{"formula": "the reaction Al(CH3)Cl2* → Al(CH3)Cl* + Cl* on Al-terminated θ-CuAl2(001)", "xc": "RPBE//rev-vdW-DF2", "remark": "this method puts whole depositions too far uphill", "reaction energy E_rxn, non-interacting separate adsorbates [eV]": 0.02}
{"formula": "clean Si(001)-2×1, with its top three layers of Ge", "case": "reaction SiH3CH3(g) → SiH2CH3* + H* (dissociative adsorption) at the two atoms of one dimer (bare Ge and bare Ge), 2.36 nm² cell", "xc": "transition-state theory on r2SCAN+rVV10", "remark": "this method missed its lab check on barriers", "log10 of the rate in s⁻¹ per unoccupied site for gas-phase reactant at 1 Torr crossing the barrier at 400 °C": 1.0, "log10 of the rate in s⁻¹ per unoccupied site for gas-phase reactant at 1 Torr crossing the barrier at 600 °C": 1.4, "log10 of the rate in s⁻¹ per unoccupied site for gas-phase reactant at 1 Torr crossing the barrier at 800 °C": 1.7, "log10 of the rate in s⁻¹ per unoccupied site for gas-phase reactant at 1 Torr crossing the barrier at 1000 °C": 2.0, "log10 k (s⁻¹) for barrier crossing from the adsorbed state, 400 °C": 8.1, "log10 k (s⁻¹) for barrier crossing from the adsorbed state, 600 °C": 9.1}
{"formula": "α-quartz SiO2(0001) with 9.7 geminal silanols per nm²", "case": "surface O atom (bonded to Si, and to W of the adsorbate; accepting an H bond from O; 0.3 Å above the adsorbate-free surface's top heavy atom) beside reacted W(NtBu)2(NMe2)2 (turned into C12H31N4W (with H from the slab, on O)), coverage 0.70 per nm²", "xc": "r2SCAN ΔSCF on r2SCAN+rVV10 geometries", "remark": "its lab check passed, but had no case like this; other products may be lower", "binding energy E_b of the oxygen 1s level with respect to the vacuum level of the surface without adsorbates (calibrated to one measured line) [eV]": 536.27, "XPS chemical shift of O 1s from the substrate component [eV]": -1.73, "initial-state contribution to the O 1s core-level shift relative to the substrate peak [eV]": -0.92, "final-state (screening) contribution to the O 1s binding energy shift from the substrate line [eV]": -0.81}
{"formula": "the aqueous oxidation of the Si-Ge bond of SiH(GeH3)(SiH3)-GeH3 (a cluster model of SiGe) by H2O2", "case": "3 further explicit waters, etchant at 1 mol/L, multistep oxidation", "xc": "ωB97M-V/SMD//B3LYP-D4", "remark": "this method missed its lab check", "electronic energy of the entrance-channel complex relative to the separated-reactant asymptote [kJ mol⁻¹]": -23.5, "electronic energy of the first transition state (Si–O bond formation with 2 hydrogen transfers) with respect to the isolated reactants [kJ mol⁻¹]": 57.6, "electronic energy of INT (adduct) relative to infinitely separated reactants [kJ mol⁻¹]": 54.8, "electronic energy of the second transition state relative to the separated reactants (Ge-O forms, Si-Ge breaks, O-O breaks and 2 H transfers) [kJ/mol]": 84.7, "ΔE_el(separated reactants → product complex) [kJ mol⁻¹]": -442.2}
{"formula": "polar Pca2₁ Hf0.5Zr0.5O2 containing Gd on 12.5% of cation sites together with compensating O-site vacancies on 3.12% of O sites", "case": "stress-free, one quasi-random Hf14Zr14Gd4O62 cell, single domain, axis 1 the long one and 3 along the polarization as counted from fluorite", "xc": "DFT-HSE06", "remark": "not checked against measurements", "stiffness tensor element c44 [GPa]": 76, "stiffness tensor element c55 [GPa]": 56, "stiffness tensor element c66 [GPa]": 96}
{"formula": "fluorinated monoclinic HfO2(-111) surface with 18.3 F atoms per nm²", "case": "one impact of a neutral 50 eV Ar atom, incident along the normal, aimed at a point 0.1 Å from the middle of the widest gap between the top atoms, on a line that passes 1.73 Å from F 1.0 Å above the top and 1.85 Å from F 0.3 Å above the top, slab at 0 K, at the moment of the greatest force on the projectile", "xc": "r2SCAN molecular dynamics", "remark": "one trajectory, not a mean", "total force on the impinging particle [eV/Å]": 123.0, "separation between the projectile and its nearest Hf neighbour [Å]": 1.43, "projectile depth coordinate measured from the host's highest atom (positive into the solid) [Å]": -0.80, "kinetic energy (KE) of the impinging particle [eV]": 6.66}
{"formula": "SiO_ads → O_ads + Si_ads step on the Si-terminated CoSi2(111) surface", "xc": "rev-vdW-DF2", "remark": "not checked against measurements", "reaction energy E_rxn, non-interacting separate adsorbates [eV]": 0.73}
{"formula": "bare ruthenium(0001)", "case": "(benzene)(1,3-cyclohexadiene)ruthenium adsorbed on a full inhibitor layer of bis(dimethylamino)dimethylsilane (bound by SiMe2(NMe2)2 → SiC6H17N2* + ½ H2; 1.9 per nm²), 1.57 nm² cell", "xc": "transition-state theory on rev-vdW-DF2//r2SCAN+rVV10", "remark": "not checked against measurements; with estimated vibrations", "activation energy for molecular desorption from the Arrhenius equation at 250 °C [eV]": 0.53, "log10 of the rate coefficient for molecular desorption in s⁻¹ at 150 °C": 11.5, "log10 of the rate coefficient for molecular desorption in s⁻¹ at 250 °C": 12.8}
{"formula": "a shorted capacitor of wurtzite AlN (0001) between Rh(111) electrodes", "case": "8 cation planes thick, fcc Rh strained to fit the film, abrupt single-domain model", "xc": "r2SCAN+rVV10", "remark": "this method missed its lab check; includes any change in the interface's bonding", "change in the interfacial barrier E_C − E_F on ferroelectric switching (P away from minus toward the electrode) [eV]": 0.08, "change in electron Schottky barrier height on polarization reversal, scaled to a thick film (P away from minus toward the electrode) [eV]": 0.08, "effective screening length [Å]": 0.003}
{"formula": "wurtzite zinc monoxide", "case": "vacancy–vacancy complex (V_O–V_O), charge +2, atom: Zn with 2 O at 1.95 to 1.96 Å and 3 Zn at 2.63 to 2.74 Å, 1.5 Å from the defect", "xc": "PBEsol ΔSCF on r2SCAN geometries", "remark": "such values missed their lab check, which had only other elements", "Zn 2p core-electron binding energy shift (ΔCEBE) relative to the pristine lattice [eV]": 1.74}
{"formula": "aqueous [CrO3Cl2]²⁻", "case": "trigonal bipyramidal, singlet", "xc": "B3LYP-D4/C-PCM with no outer waters", "bond distance R(Cr–Cl) [Å]": 2.499, "Cr–O(oxo) bond distance [Å]": 1.609}
{"formula": "V_O with added S near the a-Al2O3/a-InGaZn4O7 interface", "case": "0.1 Å into the amorphous Al2O3 from interface 1", "xc": "HISS", "remark": "one site in one model; a nearby site is lower; a lower state of another sort isn't counted; a lower structure may be missing; the defect moves or rebonds away from this site; its depth differs with its charge; not checked against measurements", "binding energy of S relative to a free S atom (positive if bound), charge state +2 before and after binding [eV]": 2.40, "binding energy of S relative to a free S atom (positive if bound), Fermi level at the VBM of amorphous InGaZn4O7 [eV]": 5.05, "dissociation energy for release of a free S atom, E_F at midgap of a-InGaZn4O7 [eV]": 2.40}
{"formula": "bare Ru(0001) versus amorphous Al2O3 with 7.2 OH per nm²", "case": "initial uptake of isopropoxodimethylaluminium after the inhibitor aniline (100 Pa; a layer with a one-molecule gap in each cell wherever it stays), precursor at 10 Pa", "xc": "transition-state theory on r2SCAN+rVV10 (no better than guessing on published processes)", "remark": "this method missed its lab check on sticking probabilities; first steps on ideal surfaces, not a film's selectivity; one patch of a glass that a learned potential made; the slab has a lower form; this approach missed its lab check on selectivity; uptake on Ru(0001) may be too high", "log10 of the uptake rate ratio of Ru(0001) to Al2O3 at 150 °C": 0.0}
{"formula": "gaseous CFClBr", "case": "name: bromochlorofluoromethyl radical", "xc": "B2GP-PLYP-D3(BJ)//ωB97X-D3(BJ)", "adiabatic ionization potential [eV]": 8.07}
{"formula": "clean TiN(100) versus NH2/NH-terminated amorphous Si3N4 (4.3 and 4.3 nm⁻², respectively)", "case": "initial uptake of bis(ethylcyclopentadienyl)ruthenium after the inhibitor butanethiol (100 Pa; a full layer wherever it stays), precursor at 10 Pa", "xc": "transition-state theory on optB88-vdW//r2SCAN+rVV10 (no better than guessing on published processes)", "remark": "r2SCAN+rVV10 missed its lab check on sticking probabilities; first steps on ideal surfaces, not a film's selectivity; one patch of a glass that a learned potential made; the slab has a lower form; this approach missed its lab check on selectivity; uptake on Si3N4 is rough; uptake on TiN(100) is rough", "log10 of the uptake rate on TiN(100) over that on Si3N4 at 150 °C": -25.7, "log10 of the uptake rate on TiN(100) over that on Si3N4 at 250 °C": -20.7, "log10 of the uptake rate on TiN(100) over that on Si3N4 at 350 °C": -17.3}
{"formula": "V_O with added F near the a-HfO2/a-InGa3Zn2O8 interface", "case": "0.2 Å into the amorphous HfO2 from interface 1", "xc": "DFT-HSE06", "remark": "one site in one model; includes a wider rearrangement of the stack; a lower structure may be missing; not checked against measurements", "binding energy of F relative to interstitial F at 4.0 Å into the amorphous HfO2, positive for bound, E_F at the a-InGa3Zn2O8 VBM [eV]": -2.34, "E_b(F) referenced to F interstitial 4.0 Å inside a-HfO2, bound > 0, E_F = midgap of a-InGa3Zn2O8 [eV]": 0.52, "F binding energy relative to interstitial F 4.0 Å into a-HfO2, positive if bound, E_F at the CBM of a-InGa3Zn2O8 [eV]": 0.70}
{"formula": "Rh3Pb2Se2", "sg": "R-3m", "case": "r2SCAN structure", "xc": "r2SCAN+SOC + Boltzmann transport with a constant relaxation time", "remark": "the same calculation in r2SCAN missed its lab check on Hall coefficients for a constant mean free path; the mean Hall coefficient's sign depends on the scattering that is assumed", "295 K ordinary Hall coeff. (low field, B along a, − for electrons, + for holes) [×10⁻¹⁰ m³/C]": 3.48, "low-field ordinary R_H (295 K, H ∥ c) [×10⁻¹⁰ m³/C]": 7.17, "ordinary Hall coefficient R_0 in the weak-field limit at 295 K, averaged over directions (negative for electron-like carriers) [×10⁻¹⁰ m³/C]": 4.71}
{"formula": "wurtzite GaN", "sg": "P63mc", "case": "Bi on Ga's site", "xc": "DFT-HSE06", "full width at half maximum of the emission band at 300 K for electron capture at charge +2 [eV]": 0.56}
{"formula": "initially bare W(110), after adsorbing 1.2 O per nm²", "case": "reaction H2O(g) → O(surface) + H2(g), 0.85 nm² cell", "xc": "RPBE//r2SCAN+rVV10", "remark": "r2SCAN+rVV10 missed its lab check", "average ΔE of reaction over the coverage range from zero to the present coverage [eV]": -1.45}
{"formula": "amorphous InGaZnO4 (a-InGaZnO4)", "case": "In atom (bonded to 7 O; to 6 O without the defect; 2.57 Å from the defect) at interstitial H (charge -1; as a hydroxyl; nearest metals In at 2.6 Å, Zn at 2.6 Å, Ga at 2.7 Å, In at 2.7 Å and In at 2.7 Å)", "xc": "HSE06 on r2SCAN geometries", "remark": "such values missed their lab check, which had only other elements; a learned potential made the glass; metals trap two of the electrons, and in HSE06 such forms are almost never as stable as charge +1", "indium-115 quadrupolar coupling C_Q [MHz]": -303}
{"formula": "bare copper(111)", "case": "reaction Ru(tmm)(CO)3 → Ru(tmm)(CO)2* + CO* (Ru(tmm)(CO)3 = tricarbonyl(trimethylenemethane)ruthenium) at a full inhibitor layer of butanethiol (bound by BuSH → C4H9S* + ½ H2; 6.1 per nm²), 1.48 nm² cell, gas at 10 Pa", "xc": "transition-state theory on r2SCAN+rVV10", "remark": "not checked against measurements; a structure isn't fully relaxed; a surface atom is drawn up, over an unknown barrier; from a constrained structure, not a true saddle; the inhibitors move aside, over an unknown barrier; with estimated vibrations", "Arrhenius E_a of the reaction from the adsorbed state at 250 °C [eV]": 4.22, "log10 of the pre-exponential factor for the reaction from the adsorbed state in s⁻¹ at 250 °C": 13.0, "log10 of the rate constant from the adsorbed state in s⁻¹ at 250 °C": -27.6, "log10 of the reactive sticking coefficient at 250 °C": -43.3}
{"formula": "amorphous oxide of In and Ga in the atomic ratio 3:1", "case": "O atom (bonded to 2 In and 1 Ga; 3.19 Å from the defect) (the lower in coupling of 2 such) at an O vacancy (charge 0; the missing O was bonded to 3 In and 1 Ga; nearest metals In at 1.9 Å, In at 2.2 Å, In at 2.5 Å, Ga at 3.1 Å and Ga at 3.5 Å)", "xc": "DFT-r2SCAN", "remark": "such values missed their lab check; a learned potential made the glass; it may ionize in a larger cell; includes a lasting rearrangement of the glass", "NQCC C_Q for ¹⁷O [MHz]": 4.68, "asymmetry parameter η of the electric field gradient tensor": 0.58}
{"formula": "gas-phase ion-pair formation e⁻ + GaMe(OH)2 → Ga(OH)2⁻ + CH3⁺ + e⁻", "xc": "PBE0-D3(BJ)//ωB97X-D3(BJ)", "remark": "not checked against measurements", "0 K thermochemical threshold energy [eV]": 11.18}
{"formula": "gaseous MoH(CO)3⁻", "case": "anion of: tricarbonylhydridomolybdenum", "xc": "ωB97M-V//ωB97X-D3(BJ)", "ground-state multiplicity": 1}
{"formula": "Co(CO)3(NO) adsorbed on the Co (0001) facet", "xc": "detailed balance with unit sticking on r2SCAN+rVV10//rev-vdW-DF2", "remark": "the same calculation in rev-vdW-DF2 missed its lab check on binding energies; a ligand is bound by another atom than usual; some starts fell apart, so it may be short-lived", "log10 k_des (s⁻¹) at 200 °C": -10.8, "log10 k_des (s⁻¹) at 300 °C": -5.5, "log10 k_des (s⁻¹) at 400 °C": -1.8}
{"formula": "hexagonal lanthanum sesquioxide", "sg": "P-3m1", "case": "Zn on the La site", "xc": "r2SCAN with HSE06 band edges", "remark": "r2SCAN misplaces the host's 4f levels; the host's gap may be too narrow; the carriers probably lie mostly on the host's atoms; this method missed its lab check", "charge-state transition level (+1/-1) referenced to the VBM [eV]": 1.21, "charge-state transition level (+1/-1) under the CBM [eV]": 4.07, "charge-state transition level (-1/-3) referenced to the VBM [eV]": 4.59, "charge-state transition level (-1/-3) under the CBM [eV]": 0.69}
{"formula": "substitutional Cu at the Mo site 1.1 Å below the Si-terminated (112) surface of tetragonal MoSi2", "xc": "r2SCAN+rVV10 on rescaled rev-vdW-DF2 geometries", "remark": "the same calculation in rev-vdW-DF2 missed its lab check on pure metals; metastable, as a structure with a displaced host atom lies lower", "substitution energy of Cu for Mo relative to bulk Cu and bulk Mo [eV]": 2.66, "segregation energy ΔE_seg referenced to a like site 5.0 Å beneath the surface (negative values favour this site) [eV]": -0.55}
{"formula": "gaseous V(OH)2⁻", "case": "triplet, anion of: dihydroxovanadium", "xc": "B2GP-PLYP-D3(BJ)//ωB97X-D3(BJ)", "remark": "a ground state's spin is unsure", "electronic energy of the S = 2 state relative to the S = 1 state [eV]": 0.11}
{"formula": "As-doped 4H-SiC (P6₃mc, 0.781% of C sites substituted, 3.8×10²⁰ cm⁻³)", "case": "periodic array of neutral dopants, site beside 4 Si (hexagonal), at the undoped r2SCAN lattice, site symmetry 3m, no spin-orbit coupling", "xc": "TASK on r2SCAN geometries", "remark": "the same calculation in HSE06 missed its lab check; another form is close in energy, and other methods may prefer it; the mass is rough, as the band is strongly mixed", "electron optical effective mass [m0]": 0.415, "unscreened Drude plasma energy [eV]": 1.12}
{"formula": "gas-phase dissociative ionization e⁻ + nHexNH2 → NH2CH2CH2CH2CH2⁺ (rearranged) + C2H5 + 2 e⁻", "case": "parent molecule: hexylamine", "xc": "r2SCAN-D4//ωB97X-D3(BJ)", "0 K thermochemical threshold energy [eV]": 8.58}
{"formula": "gas-phase silyl-transfer TS leading from the reactants Ta(CH3)3Cl2 and SiH4 to the products Ta(SiH3)(CH3)3Cl and HCl", "case": "singlet path", "xc": "ωB97X-D3(BJ)", "r(H–Cl) for the bond being formed [Å]": 1.33, "MBO(H···Cl) for the bond being formed": 0.80}
{"formula": "monoclinic zirconium(IV) oxide", "case": "Re on the Zr site, net spin 2 μB at charge -1 and 1 μB at charge -2, in a metastable form at charge -2", "xc": "DFT-HSE06", "remark": "one charge is never the lowest (negative U); such energies were too low in their lab check", "optical ionization energy (vertical) for electron detrapping from charge -2 [eV]": 1.70}